DFT results

Compound	Symmetry	Functional	Electronic density of states near the Fermi level (within about 0.2 eV) [states/eV per atom]	Hill-averaged shear modulus GH [GPa]	E_VRH [GPa]	C11 [GPa]	C12 [GPa]	C44 [GPa]
Cu₂Na	#227	HISS	0.236	29.07	73.74	87.00	36.06	31.75